DFT results

| compound | space group | case | theory | remark | mean electron effective mass [m_e] | experiment |
|---|---|---|---|---|---|---|
| Zr₂PbBaO₆ | No. 25 | +1% biaxial strain in the (001) plane | PW91 | doubtful | 0.67 | - |
| ordered ScGa₀.₅Al₀.₅O₃ | No. 187 | at 12 GPa | PBE | - | 0.61 | - |
| GeSn₂S₃Se₃ | No. 8 | - | optB88-vdW | doubtful | 0.34 | - |
| beta-trisilicon tetranitride | No. 176 | -2.25% biaxial strain in the (10-10) plane | PBEsol | - | 0.68 | Si3N4 (amorphous): electron mass = 0.5 m_e (film, approximate value) |
| ZrSi₅C₆ | No. 156 | - | PBEsol | - | 0.84 | - |
| La2Ti2O7 | Cmc21 | -3.6% uniaxial strain along [010] | PBEsol | - | 1.39 | - |
| Ta₂ScYO₈ | No. 3 | +1.5% biaxial strain in the (001) plane, other dimensions held | LDA | - | 1.84 | - |
| Zn₂Cd₂Be₃Te₇ | No. 160 | - | PBEsol | - | 0.13 | - |
| anhydrite (anhydrous calcium sulfate) | - | - | PBEsol | - | 0.52 | - |
| AlCsSeTe | No. 69 | +3% uniaxial strain along [010] | optB88-vdW | - | 0.42 | - |
| tetragonal zircon bismuth vanadium tetraoxide | No. 141 | -1.2% uniaxial strain along [110] | LDA | - | 1.08 | - |
| magnesium monoxide (MgO) | No. 225 | - | PBE | - | 0.34 | - |